DFT results

bare AlN(10-10), surface Al atom (bonded to 3 N, and to N of the adsorbate; level with the adsorbate-free surface's top heavy atom; one of 2 alike) beside reacted HfCp(NMe2)3 (split into C9H17HfN2 (on Al and N) and C2H6N (on Al)), coverage 0.59 per nm² / PBEsol ΔSCF on r²SCAN+rVV10 geometries (remark: its lab check passed, but had no case like this; its calibration, in a metal, may not carry over; other products may be lower) / Al 2p3/2 BE (vs. E_vac of the adsorbate-free surface, one-point calibration to experiment) 78.06 eV
bare Al(111) slab, surface Al atom (bonded to 8 Al, and to F of the adsorbate; level with the adsorbate-free surface's top heavy atom) beside the adsorbed product of the step WF5* → WF4* + F* (earlier: WF6 dissociates at its bond to F), adsorption density 0.91 nm⁻² / RPBE ΔSCF on r²SCAN+rVV10 geometries (remark: its lab check passed, but had no case like this; not fully relaxed in its magnetic state; may be in another magnetic state; the product may have lower forms) / Al 2p3/2 core-level binding energy (CLBE, Fermi-level reference, aligned to one measured peak) 73.31 eV / XPS chemical shift of Al 2p3/2 from the substrate component 0.67 eV
hydroxylated α-Al2O3(0001) termination with 15.3 μ-OH/nm², Al atom (bonded to 3 O and Al of the surface) of the adsorbed product of the step O-H* + (O)2AlEt* → (O)3Al* + C2H6 (earlier: AlEt3 monomer binds at O-H and loses Et as C2H6, then the grafted group loses Et as C2H6 to another O-H), adsorption density 0.73 nm⁻² / r²SCAN ΔSCF on r²SCAN+rVV10 geometries (remark: its lab check passed, but had no case like this; its calibration, in a metal, may not carry over; the product may have lower forms) / Al 2p3/2 BE (vs. E_vac of the adsorbate-free surface, one-point calibration to experiment) 77.43 eV